{"formula": "the gas-phase ion-pair formation e⁻ + CrOF2 → CrOF⁺ + F⁻ + e⁻", "xc": "B2GP-PLYP-D3(BJ)//ωB97X-D3(BJ)", "remark": "not checked against measurements; spin-contaminated", "E_th (thermochemical, 0 K) [eV]": 11.13}
{"formula": "dissociative electron ionisation of an isolated Nb(OH)4 molecule into Nb(OH)3⁺, neutral OH and 2 outgoing electrons", "xc": "r²SCAN-D4//ωB97X-D3(BJ)", "remark": "not checked against measurements", "E_th (thermochemical, 0 K) [eV]": 10.73}
{"formula": "H⁺ fragment ion production via e⁻ + GeH2(AsH3) → GeH(AsH3) + H⁺ + 2e⁻ in the gas phase", "xc": "B2GP-PLYP-D3(BJ)//ωB97X-D3(BJ)", "remark": "not checked against measurements", "E_th (thermochemical, 0 K) [eV]": 16.44}
{"formula": "gas-phase dissociative ionization e⁻ + SnMe(NMe2)2 → Sn(NMe2)2⁺ + CH3 + 2 e⁻", "xc": "B2GP-PLYP-D3(BJ)//ωB97X-D3(BJ)", "remark": "not checked against measurements", "E_th (thermochemical, 0 K) [eV]": 7.89}
{"formula": "dissociative attachment process e + NbFCl → Cl + NbF⁻ in the gas phase", "xc": "ωB97M-V//ωB97X-D3(BJ)", "remark": "not checked against measurements; a ground state's spin is unsure", "E_th (thermochemical, 0 K) [eV]": 4.17}
{"formula": "gas-phase dissociative ionization e⁻ + Se(NH2)(NEtMe) → Se(NH2) + NEtMe⁺ (rearranged) + 2 e⁻", "xc": "B2GP-PLYP-D3(BJ)//ωB97X-D3(BJ)", "remark": "not checked against measurements", "E_th (thermochemical, 0 K) [eV]": 7.09}
{"formula": "dissociative electron capture by gaseous SbH2F to give SbHF + H⁻", "xc": "ωB97M-V//ωB97X-D3(BJ)", "remark": "not checked against measurements", "E_th (thermochemical, 0 K) [eV]": 1.95}
{"formula": "gas-phase dissociative electron attachment e⁻ + ZrCpH → ZrH + Cp⁻", "xc": "CCSD(T)//ωB97X-D3(BJ)", "remark": "not checked against measurements; a ground state's spin is unsure", "E_th (thermochemical, 0 K) [eV]": 3.14}